DFT results

| Crystal | Space group | Theory | Remark | Highest optical phonon frequency at Γ [cm-1] |
|---|---|---|---|---|
| Mg2BeCd2Te5 | R3m | PBE | without LO-TO splitting | 448 |
| hexagonal CoCu | P-6m2 | PET-OMat-S (machine-learned potential) | without LO-TO splitting | 262 |